Q: What does HSE06@PBE give for a two-dimensional (2D) nanosheet of WSTe in P-3m1 (1-layer) (remark: doubtful)?
A: The ionization potential is 5.99 eV.